First-principles data

When free-standing monolayer 1T-PtSe₂ with one Pt vacancy and one adsorbed Cu atom is calculated with rev-vdW-DF2 on r2SCAN+rVV10 geometries (remark: not checked against measurements; may not be converged; a trap on the path costs more to leave; from below, a trap on the path costs more to leave; leaving the opening costs more), the activation energy for passing through the sheet from below, starting from the landing site is 1.04 eV.
We ran RPBE on r2SCAN+rVV10 geometries on one Cu atom on free-standing monolayer 1H-WSe2 with one W vacancy (remark: not checked against measurements; assumes that the spin changes freely; leaving the opening costs more) and found that its penetration barrier from above, relative to the landing site is 0.08 eV and its activation energy for passing through the sheet from below, starting from the landing site is 0.08 eV.
When one Cd atom on a free-standing 1H-WSe₂ monolayer with an Se tetravacancy, two adjacent sites vacant in both the top and bottom faces is calculated with HSE06+rVV10 on r2SCAN+rVV10 geometries (remark: not checked against measurements), the through-sheet diffusion barrier from where the atom lands is 1.45 eV and the E_b for penetration through the sheet, from the most stable site is 1.58 eV.
When one Pt adatom on freestanding perfect 1H-MoS₂ monolayer with the in-plane lattice expanded by 6% biaxially is calculated with RPBE on r2SCAN+rVV10 geometries (remark: not checked against measurements; assumes that the spin changes freely), the through-sheet diffusion barrier from where the atom lands is 1.58 eV.